Computed values

formula & case & method & remark & ΔΦ_e, positive for increasing effective work function [eV] \\
\hline
interstitial F in a-HfO2/a-SiO2 with 1.7 per nm² of excess O, between TiN(001) electrodes & 2.0 Å from the electrode's outer plane at interface 2 (with the amorphous SiO2), 8.6×10¹³ per cm² & r²SCAN & one site in one model; only its sign was checked against measurements & 0.11 \\
TiN(001)/a-ZrO2/TiN(001) stack with 5.2 excess O nm⁻² and an interstitial N & separation of 0.9 Å from the electrode's top atomic plane facing interface 1, areal concentration 8.6×10¹³ cm⁻² & r²SCAN & one site in one model; only its sign was checked against measurements & -0.06 \\
Mg-substituted Hf site in an a-HfO2 layer stack contacted by TiN(001) electrodes & interface #1, 2.4 Å from the electrode's outermost atomic layer, first shell of 1 N and 5 O, 8.6×10¹³/cm² & r²SCAN & one site in one model; only its sign was checked against measurements & 0.26 \\
interstitial-type O defect in an electrode/dielectric/electrode stack of Ru(0001) and amorphous HfO2 & separation of 3.0 Å from the electrode's top atomic plane facing interface 1, areal concentration 10.5×10¹³ cm⁻² & r²SCAN & one site in one model; includes another atom's leaving its site; only its sign was checked against measurements & -0.02 \\
H on O's site in a stack of amorphous Ta2O5 between TiN(001) electrodes with 5.2 more O per nm² & 2.3 Å from the electrode's outer plane at interface 1, at a site bonded to 1 Ta + 1 Ti, 8.6×10¹³ per cm² & GGA-PBEsol & one site in one model; the defect moves or rebonds away from this site; includes a wider rearrangement of the stack; only its sign was checked against measurements & -0.10 \\